crystal & symmetry & system & method & remark & result \\
\hline
ordered In$_{0.5}$Ga$_{0.5}$Te & P$\bar{6}$m2 & neutral In vacancy, supercell size: 32 atoms, reference: pure elements & rev-vdW-DF2 & doubtful: it includes the strain energy of another functional's geometry & E$_{f}$ 1.50 eV \\
In$_{3}$Ga$_{3}$TeSe$_{5}$ & Pm & - & SevenNet-l3i5 (machine-learned potential) & - & mean atomic volume 25.2 Å^3/atom \\